First-principles data

In3GaAl3N7 [R3m]
functional: LDA
calculated widest gap in the density of states around EF: 0.604 eV
calculated occupied-unoccupied gap: 0.604 eV

BiZr2Sc2As [I4mm, #107], neutral Bi vacancy defect (Vac_Bi), 30-atom simulation cell, with respect to the elemental phases
functional: PET-MAD-S 1.6 (machine-learned potential)
defect formation enthalpy ΔHf: 3.34 eV